Task: estimate the DFT-HSE06 result for an O vacancy with 2 N in place of 2 O beside it near the interface of amorphous Al2O3 on β-Ga2O3(-201) (1.1 Å into the β-Ga2O3 from interface 1) (remark: one site in one model; a metastable level; involves a charge at which two N have bonded as N2 or its anion; the defect moves or rebonds away from this site; includes a wider rearrangement of the stack; a broken-symmetry spin state; this method missed its lab check).
Answer: (+3/+2) CTL referenced to the VBM of β-Ga2O3 1.71 eV